Computed values

Calculations on Ti4Ta3CrN6 in C2/m with PET-OMat-S (machine-learned potential) yield a formation enthalpy of -1.28 eV atom⁻¹.
Calculations on NbCoP in P-62m, hexagonal with PET-OMat-S (machine-learned potential) yield a formation enthalpy of -0.82 eV atom⁻¹.
With r2SCAN+rVV10, we obtain for the (010) face of PbSnSTe in Cm, monoclinic (10.7 Å slab) an ionization potential (IP) of 4.54 eV.
With r2SCAN, we obtain for the (100) face of Cd4HgO5 in C2/m, monoclinic (4.8 Å slab) an ionization potential (IP) of 4.69 eV.
Calculations on Fe5Co2Ni5 in C2/m, monoclinic with PBEsol+DMFT yield a largest persistent d-electron local moment in the paramagnet of 2.051 Bohr magnetons and a maximum instantaneous local moment of a d shell of 2.487 Bohr magnetons.
Calculations on the (110) face of In3P2Sb in Cmc21, orthorhombic (12.7 Å slab) with LDA yield a CBM depth below vacuum of 4.35 eV.
With PBEsol, we obtain for Nb on the Ti site (Nb_Ti) (site 2 of 3) in Ti5In6 in C2/m, monoclinic (substitution level 1/15) a ΔE_sub of 0.73 eV.
Calculations on a neutral Al-on-Fe antisite defect (Al_Fe) in MnFeAl2 in Cmcm, orthorhombic (32-atom supercell, elemental reference states) with MACE-MPA-0 (machine-learned potential) (remark: doubtful) yield a formation energy E_f of 0.78 eV.
With r2SCAN, we obtain for the (0001) face of MnPt3 in P63/mmc, hexagonal (4.5 Å slab) (remark: doubtful) a spin polarization near the Fermi level of -4.33 %.
Calculations on Nb12Se3S in Fm-3, cubic with PBEsol yield a formation enthalpy of -0.26 eV atom⁻¹.
Calculations on TiMn2Ga3 in Cmmm, orthorhombic with r2SCAN (remark: doubtful) yield a formation enthalpy of -0.34 eV atom⁻¹.
With MGGAC, we obtain for a (110) film of SrCaMgP2 (about 8 Å thick (on the ordered crystal's own axes), with Ba for the outermost Ca) a CBM depth below vacuum of 1.12 eV.
Calculations on the (10-10) face of In3PAs2 in P-3m1, trigonal (3.4 Å slab) with HSE06 (remark: doubtful: it includes the strain energy of another functional's geometry) yield an E_surf of 0.47 J/m^2.
Calculations on a 2D slab of Hf2VS4Se2 in C2/m, monoclinic (number of layers: 2) with HSE06+D3(BJ) (remark: doubtful) yield a CBM depth below vacuum of 5.69 eV.
Calculations on SrZnSn in P63/mmc, hexagonal with HSE06 yield a near-Fermi-level density of states (DOS, window half-width ≈ 0.4 eV) of 0.192 states/eV per atom.
With HISS, we obtain for the (100) surface of SrCa4S5 in C2/m (11.6 Å film) (remark: doubtful: it includes the strain energy of another functional's geometry) an E_surf of 1.33 J/m^2.
Calculations on Ni3AgSn3 in Cm, monoclinic with HISS yield a near-Fermi-level density of states (DOS, window half-width ≈ 0.2 eV) of 0.332 states/eV per atom.
Calculations on a neutral Bi vacancy in K4Ag2SbBi in Amm2 (32-atom cell) with r2SCAN+rVV10 (remark: doubtful: the moment doesn't fit the electron count, so bands are partly filled on this k-mesh) yield a total spin magnetic moment of the cell of 0.560 Bohr magnetons and a largest local magnetic moment (spin contribution) of 0.020 Bohr magnetons.
With PBEsol, we obtain for Zr6MnSnPb in P-6, hexagonal an aggregate compressional wave velocity V_P of 4.506 km/s, a polycrystalline transverse sound velocity of 2.235 km/s and an elastic-constant Debye temperature T_D of 270.5 K.
With EAM (force field), we obtain for Co4Cu3PtNi6 in P1, triclinic an arithmetic mean of the Voigt and Reuss shear moduli of 71.98 GPa, a Hill Young's modulus E_H of 190.1 GPa, a maximum zone-centre vibrational frequency of the computational cell of 307.9 1/cm, an E_mix (ref. Co2Pt2Ni3 and Co2Cu2Ni3, both C2/m) of -8.353 meV per atom, a Poisson's ratio (Voigt–Reuss–Hill average) of 0.321 and an aggregate compressional wave velocity V_P of 5.156 km/s.
With HSE06, we obtain for a neutral vacant As site (Va_As) (site 3 of 3) in Al4PAs3 in Pmn21, orthorhombic (cell size N_atoms = 32) a calculated gap between the highest occupied and lowest unoccupied levels of 0.000 eV.
Calculations on Ni8Cu2Au in C2/m with PBEsol+DMFT yield a largest persistent d-electron local moment in the paramagnet of 0.324 Bohr magnetons, a maximum instantaneous local moment of a d shell of 1.031 Bohr magnetons and a m*/m_band of 2.297.
With PBEsol, we obtain for Cd on the Al site (Cd_Al) in MoSi2-type Cr2Al (substitution level 1/9) a ΔE_sub of 1.89 eV.
With PET-OMAD-S (machine-learned potential), we obtain for Ga on the Al site (Ga_Al) (next to 8 Al and 4 Ti) in TiTaAl4 in I-4m2, tetragonal (substitution level 1/16) a ΔE_sub of -0.12 eV.